First-principles data

compound & space group & method & Θ$_{D}$ (elastic) [K] \\
\hline
NaBaSrO6I & F-43m & PBEsol & 390.1 \\
molybdenum manganese silicide MoMn$_{2}$Si & C2/m, #12 & r2SCAN & 608.1 \\
HfGe$_{6}$C$_{7}$ & Imm2, #44 & PET-OMAD-S (machine-learned potential) & 545.0 \\
LaPtSi2 & Cmcm & r2SCAN & 343.5 \\